With DFT (PBEsol), we obtain for AlCoCr [I4mm, No. 107] a ΔE_f of -0.20 eV/atom.